DFT results

compound & system & functional & remark & activation barrier from the adsorbed state [eV] & relative energy of the transition state (zero = separated reactants) [eV] & effective energy barrier (largest climb from any state to any later state on the path) [eV] \\
\hline
otherwise H-passivated Si(001)-2×1 surface with rebonded SB steps & reaction Ge2H6(g) → GeH3* + GeH3* (dissociative adsorption) at two neighbouring rebonded atoms at a step's foot (bare Si and bare Si), 4.73 nm² cell & HSE06-D3(BJ)//r²SCAN+rVV10 & r2SCAN+rVV10 missed its lab check on barriers & 0.39 & -0.24 & 0.39 \\